First-principles data

compound & symmetry & system & functional & remark & result \\
\hline
CaMnRuP2 & F222 & - & r²SCAN & - & density of states within about 0.4 eV of the Fermi energy 0.478 states/eV per atom; spin polarization near the Fermi level -38.98 %; highest spin moment of any atom 1.717 μ_B \\
ZrRhCuSi2 & I-4m2 & Au substituting for Cu, 1 in 5 & r²SCAN & - & density of states within about 0.4 eV of the Fermi energy 0.450 states/eV per atom \\
Ca$_{2}$Pd$_{3}$AuGa$_{4}$ & C222 & aluminum dopant on a gallium site (AlGa) (site 2 of 3), 1 of 12 replaced & PBEsol & doubtful: the cells may differ in a second way, such as a distortion that only some of them made, so their differences needn't come from the stated change & density of states within about 0.4 eV of the Fermi energy 0.476 states/eV per atom \\
CaPdAl$_{6}$ & P4/mmm & copper dopant on a palladium site (CuPd), 1 of 4 replaced & optB88-vdW & - & density of states within about 0.4 eV of the Fermi energy 0.277 states/eV per atom \\
RuCoGaSi & F-43m & neutral cobalt monovacancy (VCo), 32 atoms/cell & r2SCAN+rVV10 & - & density of states within about 0.4 eV of the Fermi energy 0.331 states/eV per atom \\
ZrAgZnSn & Pmmm & neutral zirconium-on-zinc antisite defect (ZrZn), 32 atoms/cell & r²SCAN & - & density of states within about 0.4 eV of the Fermi energy 0.374 states/eV per atom \\
La2Ir2RuNi & C2/m & - & PBEsol & doubtful: the average over energy may be far from the value at the Fermi level itself, and can even change the other way & density of states within about 0.4 eV of the Fermi energy 0.832 states/eV per atom \\
HfNi$_{2}$Si$_{2}$ & P4/nmm & titanium dopant on a hafnium site (TiHf), 1 of 8 replaced & r2SCAN+SOC & - & density of states within about 0.4 eV of the Fermi energy 0.434 states/eV per atom \\
Nb$_{14}$AlB$_{13}$ & C2 & - & PBEsol & - & density of states within about 0.4 eV of the Fermi energy 0.251 states/eV per atom \\
NbMo$_{11}$Al$_{4}$ & I-42m & neutral niobium-on-molybdenum antisite defect (NbMo) (site 3 of 3), 32 atoms/cell & PBEsol & doubtful: the average over energy may be far from the value at the Fermi level itself, and can even change the other way & density of states within about 0.4 eV of the Fermi energy 0.415 states/eV per atom \\
La$_{3}$Co$_{3}$Bi & P6$_{3}$/m & - & r²SCAN & - & density of states within about 0.4 eV of the Fermi energy 0.952 states/eV per atom; spin polarization near the Fermi level -46.17 %; highest spin moment of any atom 1.669 μ_B \\
BaPt$_{2}$Au$_{3}$ & P6/mmm & neutral platinum monovacancy (VPt), 36 atoms/cell & rMS-RPBEl & - & density of states within about 0.4 eV of the Fermi energy 0.421 states/eV per atom \\